Simulation summary

AB-type thermal Ir ALD on Ir(211) (A = Ir(cod)(MeCp), B = H2O), doses: 10 Pa for 2 s then 100 Pa for 10 s, with 5 s purges, cod: 1,5-cyclooctadiene | a mean-field microkinetic model on rev-vdW-DF2 (worse than guessing on published processes) (remark: this model missed its lab check; every site acts as a step edge in the model; the precursor already loosens a ligand as it lands; the model has no sink for the precursor's carbon, so any that stays limits growth; no growth of Ir, with solid C favoured; that may be false, as this functional puts deposition too far uphill) | net GPC (Ir, 100 °C): 0.00 atoms/nm² | net GPC (Ir, 200 °C): 0.00 atoms/nm² | net GPC (Ir, 300 °C): 0.00 atoms/nm²